formula  symmetry  system  functional  ionization potential [eV]  measured
ZrSSe  P2/m  sheet, 4 layers  optB86b-vdW  5.99  -
trigonal AlInSrGe2(11-20) surface  P3m1  film 4.4 angstroms in thickness  GGA-PBEsol  4.11  -
Cd3S2Te  P3m1  (11-20) surface, 10.7 Å film  r2SCAN+rVV10  5.68  -
orthorhombic InCuS2(100) surface  Pnma  film 12.8 angstroms in thickness  GGA-PBEsol  5.67  InCuS2 (I-42d): ionisation energy = 5.05 eV